Relaxed structures from a DFT study of an O vacancy near the interface of GeO2 on Ge(110)

They can include metastable forms and reference structures, such as a clean host or a free molecule. Learned potentials proposed many of the starting structures, and made any amorphous part.

A periodic cell (Ge127H4O70, charge +2), relaxed in r2SCAN:
201
Lattice="11.3532 0 0 0 12.0419 0 -0.2367 0.3268 27.2834" pbc="T T T"
Ge 2.764 2.103 0.664
Ge 2.609 6.148 0.692
Ge 8.441 6.128 0.687
Ge 1.317 0.14 0.818
Ge 2.631 10.076 0.753
Ge 8.379 10.123 0.754
Ge 7.063 0.136 0.875
Ge 8.644 1.955 0.915
Ge 7.226 3.987 0.865
Ge 1.293 4.07 0.858
Ge 1.17 8.126 0.967
Ge 7.019 8.124 0.99
Ge 4.24 2.132 2.685
Ge 4.217 6.112 2.676
Ge 5.575 0.064 2.802
Ge 5.712 4.1 2.817
Ge 9.85 6.122 2.786
Ge 4.145 10.106 2.771
Ge 9.803 10.148 2.793
Ge -0.014 0.044 2.881
Ge 9.984 2.098 2.927
Ge -0.021 4.128 2.922
Ge 5.623 8.111 2.97
Ge 11.23 8.134 2.996
Ge 2.823 2.103 4.742
Ge 7.008 0.103 4.808
Ge 8.469 2.088 4.848
Ge 2.842 6.108 4.768
Ge 8.471 6.104 4.842
Ge 2.813 10.101 4.835
Ge 8.454 10.138 4.843
Ge 1.407 0.087 4.865
Ge 1.406 4.135 4.89
Ge 7.039 4.119 4.873
Ge 1.378 8.117 4.909
Ge 7.038 8.13 4.956
Ge 5.637 0.096 6.836
Ge 4.201 2.12 6.808
Ge 4.222 6.136 6.83
Ge 9.889 10.144 6.843
Ge -0.019 0.09 6.869
Ge 9.898 2.115 6.853
Ge -0.022 4.109 6.888
Ge 5.642 4.106 6.876
Ge 9.885 6.128 6.876
Ge -0.034 8.113 6.904
Ge 4.221 10.136 6.851
Ge 5.655 8.114 6.973
Ge 7.072 0.12 8.823
Ge 2.798 2.104 8.842
Ge 1.374 0.108 8.891
Ge 8.508 2.107 8.866
Ge 1.379 4.142 8.907
Ge 7.066 4.126 8.881
Ge 2.816 6.123 8.853
Ge 8.506 6.112 8.927
Ge 1.371 8.133 8.904
Ge 2.808 10.12 8.862
Ge 8.496 10.127 8.876
Ge 7.067 8.133 8.988
Ge 4.251 10.136 10.845
Ge 5.652 12.142 10.81
Ge 4.218 2.124 10.852
Ge 9.926 2.153 10.872
Ge -0.005 4.138 10.942
Ge 5.644 4.117 10.87
Ge 4.219 6.135 10.883
Ge -0.003 8.127 10.937
Ge 9.902 10.132 10.885
Ge -0.027 12.135 10.919
Ge 9.876 6.146 10.998
Ge 5.672 8.114 11.032
Ge 7.166 12.171 12.714
Ge 8.482 2.167 12.84
Ge 2.822 2.076 12.878
Ge 6.959 4.148 12.929
Ge 2.813 6.113 12.893
Ge 1.474 8.18 12.901
Ge 8.504 10.107 12.899
Ge 2.957 10.16 12.896
Ge 1.433 12.105 12.893
Ge 1.382 4.105 12.976
Ge 8.439 6.126 13.046
Ge 7.008 8.163 13.147
Ge 5.936 0.265 14.765
Ge 9.88 2.04 14.835
Ge 4.244 2.042 14.89
Ge 5.472 4.165 14.936
Ge -0.003 8.156 14.85
Ge 9.902 10.109 14.887
Ge 4.405 10.394 14.929
Ge -0.039 12.082 14.857
Ge -0.076 4.046 14.996
Ge 9.962 6.14 15.024
Ge 4.107 6.252 14.985
Ge 5.516 8.232 15.26
O 3.074 10.757 16.028
O 7.178 0.298 16.083
O 6.808 4.024 16.107
H 9.018 10.035 16.131
O 3.23 1.652 16.299
O 2.859 6.27 16.255
O 1 3.933 16.403
O 0.91 8.396 16.357
O 0.791 12.144 16.425
O 9.079 6.466 16.543
Ge 8.512 1.31 16.715
Ge 2.491 12.194 16.832
O 6.099 8.036 16.936
H 6.446 11.327 17.224
Ge 2.039 7.442 17.269
O 5.691 10.77 17.505
O 9.474 12.248 17.712
Ge 6.879 3.711 17.833
O 7.888 2.314 18
O 3.107 8.57 18.046
Ge 0.449 3.708 18.074
O 10.169 4.371 18.129
Ge 9.146 5.78 18.157
Ge 6.133 9.251 18.235
O 0.367 1.985 18.274
O 5.333 3.254 18.485
O 1.197 6.577 18.522
O 2.792 12.118 18.535
O 7.567 5.126 18.573
O 7.774 9.182 18.842
Ge 10.582 0.816 18.926
O 3.581 5.203 19.224
Ge 1.826 5.153 19.385
O 9.512 6.995 19.367
O 0.137 11.481 19.495
O 5.137 9.112 19.664
Ge 3.427 8.829 19.755
Ge 4.605 3.96 19.908
Ge 1.833 11.606 19.907
Ge 8.277 8.037 20.066
O 9.852 1.742 20.2
O 6.885 7.055 20.443
O 2.433 10.072 20.459
O 3.461 2.977 20.772
O 3.183 7.496 20.844
O 5.928 4.372 20.964
O 1.385 5.366 21.067
O 1.947 0.709 21.211
O 7.581 0.547 21.301
O 8.76 8.906 21.508
O 4.732 0.563 21.596
Ge 6.575 5.841 21.632
Ge 8.98 1.518 21.671
Ge 3.331 1.574 21.809
Ge 1.933 6.829 21.855
O 0.542 7.863 22.074
O 8.465 3.083 22.182
O 6.242 10.344 22.262
Ge 6.242 12.101 22.304
O 5.286 6.495 22.62
O 7.974 5.636 22.673
Ge 7.7 9.505 22.786
O 10.062 0.927 22.901
O 0.021 10.479 22.975
O 2.599 6.358 23.408
O 2.891 1.932 23.462
Ge 8.545 4.196 23.503
Ge 0.237 8.84 23.48
O 8.55 10.719 23.684
Ge 10.123 11.449 23.72
O 6.41 0.751 23.91
O 7.218 8.244 23.877
O 10.152 4.473 24.139
Ge 5.732 7.355 24.054
O 10.127 8.317 24.34
O 4.546 3.929 24.361
O 4.414 8.41 24.553
Ge 3.051 3.099 24.747
O 1.542 8.629 24.658
O 7.429 3.764 24.786
O 1.738 4.265 24.845
Ge 1.996 6.933 24.931
H 3.989 12.289 24.947
O 0.187 2.152 25.142
Ge 0.036 3.911 25.243
Ge 5.908 4.479 25.292
O 6.077 6.213 25.324
Ge 5.457 12.198 25.268
O 0.389 6.3 25.447
O 10.515 11.614 25.409
O 5.969 10.532 25.603
Ge 10.415 7.424 25.816
Ge 4.717 9.373 25.987
Ge 10.852 1.04 26.313
O 3.223 2.29 26.301
O 3.051 6.675 26.305
O 9.037 6.531 26.383
O 3.329 10.294 26.519
O 5.918 1.009 26.724
O 9.315 1.808 26.741
H 9.033 10.431 26.802
O 5.668 4.074 26.97
O 11.067 4.199 26.963
O 10.907 8.508 27.104
O 5.32 8.335 27.243

A periodic cell (Ge127H4O70), relaxed in r2SCAN:
201
Lattice="11.3532 0 0 0 12.0419 0 -0.2367 0.3268 27.2834" pbc="T T T"
Ge 2.764 2.106 0.685
Ge 2.617 6.145 0.706
Ge 8.445 6.127 0.712
Ge 1.326 0.133 0.842
Ge 2.642 10.076 0.779
Ge 8.384 10.12 0.775
Ge 7.073 0.127 0.898
Ge 8.645 1.954 0.929
Ge 7.236 3.981 0.883
Ge 1.301 4.067 0.875
Ge 1.189 8.12 0.98
Ge 7.031 8.114 1.008
Ge 4.244 2.125 2.703
Ge 4.227 6.102 2.688
Ge 5.579 0.074 2.818
Ge 5.711 4.102 2.826
Ge 9.861 6.112 2.798
Ge 4.159 10.102 2.791
Ge 9.814 10.14 2.81
Ge -0.014 0.05 2.903
Ge 9.988 2.09 2.936
Ge -0.023 4.131 2.932
Ge 5.622 8.115 2.975
Ge 11.232 8.137 2.999
Ge 7.018 0.095 4.827
Ge 2.817 2.111 4.76
Ge 2.839 6.112 4.775
Ge 8.466 6.113 4.848
Ge 2.813 10.11 4.85
Ge 8.45 10.146 4.849
Ge 1.417 0.075 4.88
Ge 8.464 2.097 4.858
Ge 1.413 4.124 4.895
Ge 7.048 4.111 4.879
Ge 1.391 8.109 4.909
Ge 7.048 8.121 4.959
Ge 5.632 0.11 6.844
Ge 4.208 2.113 6.816
Ge 4.232 6.128 6.83
Ge 9.897 10.136 6.844
Ge -0.027 0.103 6.872
Ge 9.904 2.109 6.856
Ge -0.027 4.122 6.889
Ge 5.64 4.115 6.877
Ge 9.896 6.119 6.871
Ge -0.037 8.123 6.895
Ge 4.233 10.126 6.86
Ge 5.654 8.125 6.968
Ge 7.081 0.113 8.826
Ge 2.789 2.12 8.842
Ge 2.812 6.136 8.846
Ge 8.503 2.12 8.864
Ge 1.383 4.139 8.904
Ge 7.077 4.12 8.874
Ge 8.505 6.125 8.919
Ge 1.379 8.126 8.89
Ge 2.801 10.135 8.858
Ge 8.492 10.138 8.868
Ge 1.377 12.146 8.889
Ge 7.081 8.122 8.976
Ge 4.225 2.122 10.841
Ge 4.261 10.13 10.832
Ge 5.645 12.157 10.802
Ge 9.928 2.154 10.868
Ge 5.641 4.132 10.855
Ge -0.013 4.154 10.936
Ge 4.228 6.131 10.867
Ge -0.008 8.141 10.913
Ge 9.911 10.127 10.871
Ge -0.038 12.151 10.906
Ge 9.884 6.145 10.983
Ge 5.668 8.127 11.007
Ge 7.169 12.169 12.704
Ge 8.469 2.18 12.827
Ge 2.817 2.093 12.862
Ge 6.965 4.153 12.912
Ge 2.818 6.128 12.882
Ge 1.473 8.173 12.88
Ge 8.504 10.122 12.875
Ge 2.938 10.173 12.867
Ge 1.436 12.112 12.874
Ge 1.389 4.109 12.963
Ge 8.432 6.143 13.029
Ge 7.011 8.172 13.125
Ge 5.926 0.27 14.744
Ge 9.884 2.041 14.812
Ge -0.009 8.162 14.823
Ge -0.037 12.092 14.833
Ge 4.251 2.05 14.864
Ge 5.47 4.176 14.91
Ge 9.908 10.114 14.863
Ge 4.387 10.403 14.886
Ge -0.083 4.059 14.971
Ge 9.959 6.143 15
Ge 4.127 6.261 14.968
Ge 5.514 8.262 15.229
O 3.094 10.764 16.041
O 7.174 0.293 16.072
O 6.802 4.019 16.097
H 9.023 10.061 16.108
O 3.228 1.675 16.281
O 2.896 6.264 16.267
O 0.909 8.382 16.34
O 0.988 3.95 16.393
O 0.794 12.155 16.411
O 9.086 6.465 16.537
Ge 8.511 1.312 16.687
Ge 2.496 12.213 16.807
O 6.118 8.095 16.911
Ge 2.047 7.439 17.245
H 6.449 11.362 17.212
O 5.707 10.844 17.59
O 9.469 0.212 17.704
Ge 6.879 3.707 17.815
O 7.891 2.313 17.985
O 3.098 8.578 18.035
Ge 0.449 3.718 18.058
Ge 9.142 5.781 18.146
O 10.172 4.377 18.17
Ge 6.138 9.287 18.225
O 0.369 1.996 18.279
O 5.341 3.249 18.494
O 1.214 6.584 18.517
O 2.787 12.153 18.519
O 7.564 5.122 18.564
Ge 10.579 0.822 18.909
O 7.774 9.191 18.853
O 3.593 5.208 19.24
Ge 1.834 5.155 19.373
O 9.503 6.994 19.364
O 0.139 11.491 19.489
Ge 3.427 8.832 19.739
O 5.138 9.099 19.651
Ge 4.615 3.958 19.913
Ge 1.839 11.622 19.885
Ge 8.27 8.036 20.063
O 9.852 1.734 20.198
O 6.885 7.048 20.449
O 2.442 10.088 20.438
O 3.473 2.974 20.78
O 3.179 7.515 20.848
O 5.933 4.368 20.977
O 1.387 5.373 21.056
O 1.954 0.709 21.206
O 7.581 0.545 21.307
O 8.76 8.897 21.51
O 4.736 0.557 21.604
Ge 6.579 5.838 21.641
Ge 8.985 1.511 21.67
Ge 3.335 1.571 21.815
Ge 1.932 6.833 21.852
O 0.536 7.861 22.076
O 8.475 3.077 22.183
O 6.248 10.34 22.262
Ge 6.245 12.097 22.315
O 5.289 6.496 22.624
O 7.983 5.627 22.676
Ge 7.705 9.5 22.79
O 10.069 0.919 22.898
O 0.021 10.472 22.983
O 2.599 6.358 23.403
O 2.897 1.927 23.466
Ge 8.547 4.185 23.51
Ge 0.236 8.832 23.491
O 8.553 10.721 23.68
Ge 10.129 11.448 23.733
O 6.411 0.749 23.917
O 7.222 8.236 23.874
O 10.154 4.453 24.142
Ge 5.732 7.351 24.064
O 4.544 3.925 24.369
O 10.128 8.314 24.351
O 4.418 8.407 24.559
O 1.554 8.624 24.65
Ge 3.051 3.091 24.76
O 7.42 3.746 24.776
O 1.734 4.254 24.828
Ge 1.999 6.925 24.934
H 3.996 12.292 24.952
O 0.19 2.142 25.157
Ge 0.039 3.901 25.256
Ge 5.908 4.469 25.305
O 6.093 6.201 25.317
Ge 5.46 12.196 25.284
O 0.386 6.297 25.425
O 10.521 11.615 25.416
O 5.97 10.524 25.583
Ge 10.42 7.42 25.832
Ge 4.724 9.368 26
Ge 10.858 1.034 26.342
O 3.223 2.284 26.309
O 3.054 6.652 26.301
O 9.044 6.527 26.395
O 3.34 10.289 26.534
O 5.925 1 26.736
O 9.318 1.806 26.746
H 9.027 10.408 26.816
O 5.673 4.074 26.98
O 11.073 4.211 26.966
O 10.936 8.514 27.094
O 5.348 8.316 27.228

A periodic cell (Ge127H4O70), relaxed in HSE06:
201
Lattice="11.3532 0 0 0 12.0419 0 -0.2367 0.3268 27.2834" pbc="T T T"
Ge 2.756 2.104 0.695
Ge 2.612 6.145 0.717
Ge 8.455 6.133 0.737
Ge 1.319 0.129 0.844
Ge 2.645 10.076 0.796
Ge 8.383 10.117 0.798
Ge 7.073 0.125 0.919
Ge 7.245 3.987 0.891
Ge 1.297 4.067 0.882
Ge 8.644 1.954 0.957
Ge 1.19 8.123 1
Ge 7.031 8.111 1.029
Ge 4.238 2.125 2.71
Ge 4.22 6.101 2.695
Ge 5.575 0.075 2.834
Ge 5.706 4.104 2.824
Ge 9.861 6.112 2.818
Ge 4.156 10.105 2.805
Ge 9.811 10.14 2.829
Ge -0.016 0.047 2.911
Ge -0.026 4.132 2.94
Ge 9.989 2.089 2.958
Ge 5.613 8.114 2.988
Ge 11.228 8.139 3.014
Ge 7.014 0.096 4.838
Ge 2.813 2.111 4.764
Ge 2.835 6.111 4.781
Ge 1.415 0.076 4.885
Ge 8.458 2.098 4.869
Ge 1.41 4.123 4.903
Ge 7.04 4.11 4.88
Ge 8.458 6.112 4.857
Ge 1.39 8.107 4.919
Ge 2.809 10.11 4.859
Ge 8.443 10.145 4.861
Ge 7.043 8.12 4.969
Ge 4.202 2.112 6.818
Ge 4.228 6.126 6.833
Ge 9.893 10.134 6.85
Ge -0.034 0.102 6.872
Ge 5.626 0.11 6.85
Ge 9.899 2.108 6.861
Ge -0.033 4.12 6.893
Ge 5.633 4.114 6.878
Ge 9.891 6.117 6.875
Ge -0.043 8.121 6.899
Ge 4.229 10.125 6.865
Ge 5.648 8.124 6.974
Ge 7.076 0.112 8.827
Ge 2.782 2.119 8.84
Ge 2.807 6.135 8.847
Ge 8.495 2.119 8.865
Ge 1.378 4.138 8.905
Ge 7.071 4.12 8.873
Ge 8.499 6.123 8.918
Ge 1.374 8.123 8.891
Ge 2.793 10.133 8.857
Ge 8.484 10.135 8.868
Ge 1.372 12.144 8.886
Ge 7.075 8.12 8.978
Ge 4.221 2.12 10.834
Ge 4.255 10.127 10.827
Ge 5.638 12.153 10.799
Ge 9.922 2.154 10.863
Ge 5.634 4.13 10.852
Ge -0.019 4.153 10.934
Ge 4.221 6.129 10.867
Ge -0.015 8.138 10.909
Ge 9.906 10.123 10.867
Ge -0.049 12.15 10.896
Ge 9.877 6.142 10.979
Ge 5.662 8.125 11.006
Ge 7.168 12.164 12.694
Ge 2.81 2.089 12.848
Ge 8.461 2.179 12.816
Ge 6.958 4.151 12.907
Ge 2.808 6.126 12.879
Ge 1.464 8.17 12.873
Ge 8.505 10.12 12.872
Ge 2.924 10.172 12.855
Ge 1.426 12.111 12.857
Ge 1.383 4.104 12.96
Ge 8.424 6.14 13.018
Ge 7.008 8.172 13.116
Ge 5.922 0.265 14.731
Ge 4.247 2.046 14.844
Ge 9.874 2.031 14.8
Ge -0.018 8.148 14.817
Ge -0.037 12.091 14.819
Ge 5.456 4.175 14.898
Ge 9.91 10.109 14.861
Ge 4.372 10.406 14.865
Ge -0.092 4.047 14.965
Ge 9.95 6.13 14.984
Ge 4.124 6.264 14.959
Ge 5.511 8.27 15.204
O 3.105 10.772 16.039
O 7.159 0.289 16.062
O 6.755 4.019 16.107
H 9.026 10.06 16.108
O 3.242 1.666 16.263
O 2.922 6.276 16.274
O 0.901 8.341 16.327
O 0.96 3.95 16.395
O 0.809 12.174 16.379
O 9.083 6.425 16.52
Ge 8.501 1.293 16.672
Ge 2.501 12.217 16.795
O 6.121 8.14 16.878
Ge 2.041 7.425 17.246
H 6.432 11.38 17.216
O 5.705 10.868 17.621
O 9.476 0.212 17.683
Ge 6.866 3.694 17.814
O 7.885 2.309 17.951
O 3.058 8.577 18.045
Ge 0.441 3.712 18.06
Ge 9.136 5.768 18.134
O 10.178 4.382 18.189
Ge 6.134 9.3 18.212
O 0.357 1.997 18.289
O 5.35 3.233 18.527
O 7.566 5.103 18.546
O 1.22 6.557 18.507
O 2.773 12.166 18.505
O 7.764 9.191 18.839
Ge 10.579 0.808 18.894
O 3.581 5.174 19.258
O 9.492 7.001 19.325
Ge 1.827 5.143 19.382
O 0.151 11.49 19.473
O 5.13 9.065 19.622
Ge 3.421 8.829 19.735
Ge 4.615 3.944 19.933
Ge 1.845 11.627 19.875
Ge 8.27 8.037 20.038
O 9.828 1.689 20.18
O 6.905 7.034 20.428
O 2.469 10.107 20.424
O 3.492 2.968 20.82
O 3.149 7.521 20.842
O 5.925 4.383 20.985
O 1.377 5.38 21.057
O 1.957 0.711 21.195
O 7.552 0.597 21.336
O 8.747 8.895 21.483
O 4.719 0.546 21.64
Ge 6.582 5.849 21.632
Ge 8.987 1.518 21.665
Ge 3.325 1.561 21.833
Ge 1.92 6.833 21.858
O 0.54 7.871 22.096
O 8.549 3.106 22.159
O 6.265 10.349 22.242
Ge 6.235 12.098 22.329
O 5.305 6.526 22.609
O 7.98 5.631 22.663
Ge 7.71 9.502 22.767
O 10.064 0.907 22.881
O 0.035 10.479 23.019
O 2.582 6.365 23.408
O 2.9 1.92 23.483
Ge 8.559 4.199 23.491
Ge 0.246 8.839 23.507
O 8.567 10.714 23.647
Ge 10.128 11.453 23.733
O 6.391 0.719 23.938
O 7.222 8.248 23.852
Ge 5.746 7.357 24.057
O 10.146 4.462 24.165
O 4.536 3.924 24.391
O 10.148 8.319 24.371
O 4.439 8.401 24.579
O 7.409 3.738 24.721
O 1.565 8.622 24.653
Ge 3.046 3.09 24.768
O 1.723 4.239 24.819
Ge 1.998 6.927 24.942
H 3.987 12.282 25
O 0.168 2.14 25.165
Ge 0.036 3.894 25.256
Ge 5.92 4.464 25.291
O 6.108 6.19 25.286
Ge 5.457 12.182 25.313
O 0.392 6.311 25.438
O 10.476 11.632 25.42
O 5.962 10.517 25.614
Ge 10.434 7.43 25.851
Ge 4.728 9.354 26.021
Ge 10.844 1.034 26.348
O 3.207 2.301 26.322
O 3.038 6.652 26.314
O 9.062 6.554 26.436
O 3.345 10.262 26.563
O 5.93 0.982 26.758
O 9.329 1.815 26.788
H 9.032 10.406 26.843
O 5.715 4.078 26.965
O 11.091 4.215 26.961
O 10.963 8.526 27.098
O 5.364 8.307 27.24
